Calculated properties

With hybrid DFT (HSE06), we obtain for the Fe_Ga-B_Ga complex in gallium(III) nitride (charge -1, spin 2, about C1 symmetry, nucleus: Ga with 4 N at 1.91 to 1.97 Å, 3.23 Å from the atom with the most spin, mean of 2 alike) (remark: the isotropic part lacks core polarization) a smallest-magnitude principal value of the ⁶⁹Ga hyperfine tensor of 6.45 MHz, an intermediate-magnitude principal value of the ⁶⁹Ga hyperfine tensor of 7.34 MHz and a ⁶⁹Ga A-tensor eigenvalue of largest magnitude of 8.89 MHz.